DFT results

bare ruthenium(0001), reaction HfCp(NMe2)3 → C11H22HfN3* + H* (by C-H scission; HfCp(NMe2)3 = (cyclopentadienyl)tris(dimethylamido)hafnium) at a full inhibitor layer of ethanol (bound by EtOH → C2H5O* + ½ H2; 5.7 per nm²), less one molecule per cell,, 1.57 nm² cell by r²SCAN+rVV10 (remark: an unconfirmed saddle; the inhibitors move aside, over an unknown barrier) -> Bader charge of the reacting Ru atom at the transition state 0.09 e, Bader charge of the reacting C atom at the transition state 0.25 e, Bader charge of the reacting H atom at the transition state -0.10 e